DFT results

interstitial H in a non-crystalline In-Si-Zn mixed oxide (In:Si:Zn = 3:1:2 by moles of metal) (mean over samples) was studied in HSE06 (relaxed in HSE06) + transition-state theory with r²SCAN prefactors (remark: a learned potential made the glass; the activation energy is too high, to judge by measurements on In-Ga-Zn oxides), where its activation energy of the defect's diffusivity (charge +1, 100 to 400 °C) equals 1.18 eV. Within DD-PBE0 + transition-state theory with r²SCAN prefactors, O vacancy in a-In$_2$O$_3$ (180-atom sample no. 2) (remark: a learned potential made the glass; not checked against measurements; corrected for the glass's own relaxation) is found to have an activation energy of the defect's diffusivity (charge +2, 100 to 400 °C) of 1.32 eV and a log10 of the diffusivity's Arrhenius prefactor in cm²/s (charge +2, 100 to 400 °C) of -0.7. interstitial hydrogen in amorphous indium gallium oxide (In:Ga = 1:5) (180-atom sample no. 3) was studied in HISS + transition-state theory with r²SCAN prefactors (remark: a learned potential made the glass; the activation energy is too high, to judge by measurements), where its activation energy of the defect's diffusivity (charge +1, 100 to 400 °C) equals 1.59 eV and its log10 of the diffusivity's Arrhenius prefactor in cm²/s (charge +1, 100 to 400 °C) equals -1.2. interstitial H in a non-crystalline In-Ga-Zn mixed oxide (In:Ga:Zn = 2:2:1 by moles of metal) (168-atom sample no. 7) was studied in HSE06 + transition-state theory with r²SCAN prefactors (remark: a learned potential made the glass; the activation energy is too high, to judge by measurements), where its activation energy of the defect's diffusivity (charge +1, 100 to 400 °C) equals 1.02 eV and its log10 of the diffusivity's Arrhenius prefactor in cm²/s (charge +1, 100 to 400 °C) equals -1.7. Within HISS + transition-state theory with r²SCAN prefactors, O-vacancy defect in a-InGaZnO$_4$ cooled at 3 K ps⁻¹ (168-atom sample no. 1) (remark: a learned potential made the glass; not checked against measurements) is found to have an activation energy of the defect's diffusivity (charge +2, 100 to 400 °C) of 1.51 eV and a log10 of the diffusivity's Arrhenius prefactor in cm²/s (charge +2, 100 to 400 °C) of -1.3.